{"compound": "amorphous Ga2O3", "system": "Ga atom (bonded to 4 O at 1.82 to 1.87 Å), defect-free, quenched sample 7", "method": "LAK on r2SCAN geometries", "remark": "such values missed their lab check; a learned potential made the glass", "C_Q(⁷¹Ga) [MHz]": -14.4}
{"compound": "reaction CH3C(CH2)CH2* → tmm* + H* on Al/Cu-terminated η2-CuAl(001) (axes b < c < a)", "system": "tmm: trimethylenemethane", "method": "r2SCAN+rVV10//rev-vdW-DF2", "remark": "the same calculation in rev-vdW-DF2 missed its lab check; the barrier may be too low, as DFT didn't follow the whole path", "activation barrier relative to the adsorbed reactant [eV]": 0.97}
{"compound": "aluminum-doped wurtzite ZnO (4.17% of the cation sites) with 2.08% compensating cation vacancies", "system": "stress-free, one quasi-random Zn45Al2O48 cell, single domain", "method": "LDA", "remark": "the same calculation in r2SCAN+rVV10 missed its lab check", "piezoelectric tensor component d33 [pm/V]": 12.1, "piezoelectric tensor component d31 [pm/V]": -5.9, "piezoelectric tensor component d15 [pm/V]": -13.9, "effective thin-film piezoelectric constant d33,f, clamped in plane, along c [pm/V]": 6.06}
{"compound": "cubic AlP", "space_group": "F-43m", "system": "in shear on (111) along [1-10], other stresses relaxed", "method": "PBEsol", "remark": "not checked against measurements", "engineering shear strain γ at the ideal shear strength [%]": 28}
{"compound": "amorphous indium-gallium oxide (2:1 In:Ga)", "system": "O atom (bonded to 2 In and 1 Ga at 1.85 to 2.23 Å), defect-free, quenched sample 5", "method": "r2SCAN with semicore states", "remark": "such values missed their lab check; a learned potential made the glass", "C_Q (e²qQ/h) of ¹⁷O [MHz]": 3.33}
{"compound": "zinc-blende InP", "space_group": "F-43m", "system": "N on P's site next to O on P's site, charge 0, spin 1/2, about Cs symmetry, nucleus: O with 3 In at 2.19 to 2.20 Å, part of the defect, 3.15 Å from the atom with the most spin", "method": "HSE06", "PAW-sphere p spin population of the atom [electrons]": 0.022}
{"compound": "InGaZnO4 in non-crystalline form", "system": "reaction Ga-O + H2O → Ga-OH + H-O of one molecule with one Ga-O bond, at one 1.84 Å bond picked as typical, with the attacked Ga bonded to 4 O, and the leaving O to 2 Ga and 1 Zn at angles of 115° and 122° to the bond", "method": "r2SCAN+rVV10", "remark": "this method missed its lab check on reaction energies; a learned potential made the glass; other bonds change too; the search is unsure in glasses with a metal; the attacked bond doesn't fully break", "ΔG_rxn (25 °C, each gas at 1 bar) [eV]": 1.37, "ΔG_rxn (400 °C, each gas at 1 bar) [eV]": 2.04, "ΔG_rxn (900 °C, each gas at 1 bar) [eV]": 2.89}
{"compound": "ZrCp(NMe2)3 adsorbed on W(110), with half a layer of O in threefold hollows (2×1)", "system": "coverage 0.88 per nm², intact", "method": "vdW-DF2", "remark": "not checked against measurements; at best metastable, as a reacted form is lower in r2SCAN+rVV10", "E_ads (negative for stable adsorption) [eV]": -0.45}
{"compound": "luzonite Ga3AlAs4", "space_group": "P-43m", "system": "Ge on Al's site, an ordered alloy", "method": "DD-RSH-CAM", "remark": "this method missed its lab check", "max. stable charge state q [e]": 1, "minimum stable charge state [e]": 0.00}
{"compound": "reaction Rh(cod)(Cp)* + O* → Rh(cod)* + cyclo[CH(O)CHCHCHCH]* on Rh(211)", "system": "cod: 1,5-cyclooctadiene", "method": "harmonic transition-state theory on r2SCAN+rVV10//rev-vdW-DF2", "remark": "the same calculation in rev-vdW-DF2 missed its lab check on barriers; only an estimate, as no saddle converged; the slab's lower magnetic state isn't used", "300 °C reverse rate constant per site at unit coverages, log10(k/s⁻¹)": -4.2}
{"compound": "adsorbate-free Cu (111) facet", "system": "Co atom (bonded to 5 C, and to Cu of the surface; one of 2 alike) of intact adsorbed Co2(CO)8, coverage 1.14 per nm²", "method": "r2SCAN ΔSCF on r2SCAN+rVV10 geometries", "remark": "not checked against measurements; at best metastable, as a reacted form is lower; less sure for a transition metal in a compound", "work-function-corrected Co 2p3/2 BE shift (adsorbate-free surface Φ added) relative to Co bonded to 5 C and Co in gas-phase Co2(CO)8 [eV]": -2.89, "initial-state term of ΔE_B(Co 2p3/2) relative to Co bonded to 5 C and Co in gaseous Co2(CO)8 (adsorbate-free work function φ added to the surface E_B) [eV]": -0.53, "core-hole relaxation part of the work-function-corrected ΔE_B(Co 2p3/2) w.r.t. Co attached to 5 C and Co in gas-phase Co2(CO)8 (adsorbate-free surface's φ added) [eV]": -2.36}
{"compound": "SiO2 (amorphous, surface OH: 4.1 nm⁻²)", "system": "band of the symmetric C-H stretch of CH2 bonded to two C (mixed with the symmetric C-H stretch of CH3 bonded to C; one mode per cell) at the reacting site after the step O-H* + O-Si(nPr)Cl2* → (O)2Si(nPr)Cl* + HCl (earlier: Si(nPr)Cl3 binds at O-H and loses Cl as HCl), 1.5 nm² cell", "method": "PBEsol", "remark": "such values missed their lab check in r2SCAN+rVV10; one small patch, and a learned potential made the glass; the product may have lower forms", "ω_harm [cm-1]": 2953}